Computed values

We ran DFT (r2SCAN) on silicon contacted by amorphous Ti0.50Si0.50 (sample 9) with Al in place of Si at site 4 of plane 4 (4 neighboring Si atoms) and found that its volume added by the dopant is 1.48 Å³, its energy left once the dopant is taken out is 0.0014 eV and its volume change left once the dopant is taken out, in size is 0.28 Å³. We ran DFT (r2SCAN) on silicon contacted by amorphous Ni0.50Si0.50 (sample 4) with Al in place of Si at site 3 of plane 2 (4 neighboring Si atoms) and found that its volume added by the dopant is 0.935 Å³, its energy left once the dopant is taken out is 0.0012 eV and its volume change left once the dopant is taken out, in size is 0.029 Å³. When the Sb_Si point defect in layer 2 of Si0.5Ge0.5/a-Ti0.62(Si,Ge)0.38 interface sample 2 (site 3, coordination environment: 1 Ti, 2 Ge, 2 Si) is calculated with DFT (r2SCAN), the volume added by the dopant is 6.12 Å³, the energy left once the dopant is taken out is -0.023 eV and the volume change left once the dopant is taken out, in size is 3.6 Å³. When sample 2 of silicon contacted by amorphous Pt0.50Si0.50 with the Si atom at site 1 of plane 1 (adjacent to 2 Pt and 2 Si) replaced by P is calculated with DFT (r2SCAN), the volume added by the dopant is 0.965 Å³, the energy left once the dopant is taken out is 0.00063 eV and the volume change left once the dopant is taken out, in size is 0.17 Å³. When Se for Si in plane 3 (site 2, with 1 Ge and 3 Si as neighbours) at a contact of amorphous Ti0.50(Si,Ge)0.50 on Si0.5Ge0.5, sample 13 is calculated with DFT (r2SCAN), the volume added by the dopant is 8.68 Å³, the energy left once the dopant is taken out is 0.00095 eV and the volume change left once the dopant is taken out, in size is 0.096 Å³. When sample 7 of silicon contacted by amorphous Ti0.50Si0.50 with the Si atom at site 3 of plane 1 (adjacent to 4 Ti and 2 Si) replaced by P is calculated with DFT (r2SCAN), the volume added by the dopant is -0.744 Å³, the energy left once the dopant is taken out is 0.00048 eV and the volume change left once the dopant is taken out, in size is 0.098 Å³. When silicon contacted by amorphous Ti0.50Si0.50 (sample 3) with In in place of Si at site 4 of plane 4 (4 neighboring Si atoms) is calculated with DFT (r2SCAN), the volume added by the dopant is 8.09 Å³, the energy left once the dopant is taken out is 0.0010 eV and the volume change left once the dopant is taken out, in size is 0.098 Å³. When Ga for Ge in the film (site 13, with 8 Ti and 1 Si as neighbours) at a contact of amorphous Ti0.50(Si,Ge)0.50 on Si0.5Ge0.5, sample 3 is calculated with DFT (r2SCAN), the volume added by the dopant is 0.391 Å³, the energy left once the dopant is taken out is 0.00083 eV and the volume change left once the dopant is taken out, in size is 0.083 Å³. When B in a void on the film side of the a-Co0.50Si0.50/Si interface (sample 1, site 1, coordinated by 1 Co and 3 Si) is calculated with DFT (r2SCAN), the volume added by the dopant is 3.81 Å³, the energy left once the dopant is taken out is 0.0011 eV and the volume change left once the dopant is taken out, in size is 0.38 Å³. When an amorphous Ti0.50Si0.50 contact on Si (sample 6) with Se in place of the Si atom at site 4 in the film (adjacent to 6 Ti and 1 Si) is calculated with DFT (r2SCAN), the volume added by the dopant is 4.76 Å³, the energy left once the dopant is taken out is 0.00079 eV and the volume change left once the dopant is taken out, in size is 0.19 Å³. When an amorphous Ti0.50Si0.50 contact on Si (sample 3) with B in place of the Si atom at site 2 in the film (adjacent to 4 Ti and 4 Si) is calculated with DFT (r2SCAN), the volume added by the dopant is -5.38 Å³, the energy left once the dopant is taken out is 0.00040 eV and the volume change left once the dopant is taken out, in size is 0.14 Å³. When substitutional In on Si site 1 (2 Ge and 2 Si neighbours) in plane 3 of the a-Ti0.50(Si,Ge)0.50/Si0.5Ge0.5 contact (wide sample 1) is calculated with DFT (r2SCAN), the volume added by the dopant is 7.21 Å³, the energy left once the dopant is taken out is -0.00025 eV and the volume change left once the dopant is taken out, in size is 0.13 Å³. We ran DFT (r2SCAN) on As for Si in the film (site 7, with 4 Ti, 2 Ge and 2 Si as neighbours) at a contact of amorphous Ti0.33(Si,Ge)0.67 on Si0.5Ge0.5, sample 4 and found that its volume added by the dopant is 2.83 Å³, its energy left once the dopant is taken out is 0.00072 eV and its volume change left once the dopant is taken out, in size is 0.16 Å³. We ran DFT (r2SCAN) on the in-film S-on-Si substitution with 4 Ti and 3 Si neighbours at the a-Ti0.50Si0.50-on-Si contact (site 1, wide sample 1) and found that its volume added by the dopant is 5.91 Å³, its energy left once the dopant is taken out is 0.024 eV and its volume change left once the dopant is taken out, in size is 2.2 Å³. We ran DFT (r2SCAN) on substitutional P on Ge site 1 of plane 2, with 2 Ge and 2 Si nearest neighbors, in sample 2 of an amorphous Ti0.50(Si,Ge)0.50 contact to Si0.5Ge0.5 and found that its volume added by the dopant is -1.24 Å³, its energy left once the dopant is taken out is 0.00013 eV and its volume change left once the dopant is taken out, in size is 0.038 Å³. We ran DFT (r2SCAN) on silicon contacted by amorphous Ti0.50Si0.50 (sample 14) with As in place of Si at site 4 of plane 3 (4 neighboring Si atoms) and found that its volume added by the dopant is 4.54 Å³, its energy left once the dopant is taken out is 0.00042 eV and its volume change left once the dopant is taken out, in size is 0.12 Å³.